Calculated properties

formula, space group, method, "theoretical direct gap Eg,dir [eV]", lab value
MgO, #223, HSE06, 4.471, "MgO (magnesia, Fm-3m): band gap 7.8 eV"